Simulation summary

cubic perovskite cesium niobate by GGA-PBE → calculated minimum direct band gap 1.384 eV
hexagonal lanthanum oxide (P-3m1), -0.8% isotropic strain within the (0001) plane by r²SCAN → cell length a 3.900 Å, cell parameter along the c axis 6.182 Å, mass density 6.646 g cm⁻³, average distance from each atom to its closest neighbor 2.423 Å, minimum distance from La to its nearest neighbors 2.350 Å, longest La–neighbour distance in the first coordination sphere 2.718 Å [experiment: unstrained La2O3 (P-3m1): density = 6.51 g/cm³ (theoretical full density); unstrained La2O3 (hexagonal La2O3 type, P-3m1): a = 3.93, c = 6.12 Å (X-ray diffraction)]
Zr2SSe3, sheet by HSE → E_vac − E_VBM 6.09 eV
Zn2SSe (R3m), -0.8% uniaxial strain along [0001] by SevenNet-0 (machine-learned potential) → cell volume per atom 21.8 A^3/atom